Computed values

crystal & functional & remark & result \\
\hline
the reaction TiI4* + AlCl3* → AlCl3I* + TiI3* on Al-terminated γ-TiAl(110) & rev-vdW-DF2 & DFT didn't follow the whole path & d$_{TS}$(Ti-I), breaking bond 2.67 Å; transition-state I–Al distance for the bond being formed 4.64 Å; absolute value of the transition-state imaginary frequency, frozen slab 25 1/cm; Bader charge on the adsorbate in the transition state (net) -2.17 e; zero-point vibrational energy correction to the forward reaction barrier -0.01 eV \\
the reaction Al(N(CH3)2)2* + TiI4* → Al(N(CH3)2)2I* + TiI3* on Al-terminated Al3Ti(110) & rev-vdW-DF2 & the saddle is only one stage's, and another may be higher; DFT didn't follow the whole path & d$_{TS}$(Ti-I), breaking bond 2.91 Å; transition-state Al–I distance for the bond being formed 3.49 Å; absolute value of the transition-state imaginary frequency, frozen slab 19 1/cm; Bader charge on the adsorbate in the transition state (net) -2.08 e; zero-point vibrational energy correction to the forward reaction barrier 0.01 eV \\